First-principles data

sodium iron aluminum oxide (Na2FeAlO4) [No. 4]
functional: r²SCAN+U
bulk elastic modulus: 82 GPa